NH₃/WC(0001) (W-terminated, clean), associative (non-dissociative) adsorption at 1.14 nm⁻² / r²SCAN+rVV10 / shortest bond from adsorbate N to surface W 2.28 Å / largest change in N-H bond length on adsorption 0.003 Å
SiMe2(NMe2)2 adsorbed on bare W(110), associative (non-dissociative) adsorption at 0.88 nm⁻² / vdW-DF2 (remark: at best metastable, as a reacted form is lower in r2SCAN+rVV10) / shortest bond from adsorbate N to surface W 2.72 Å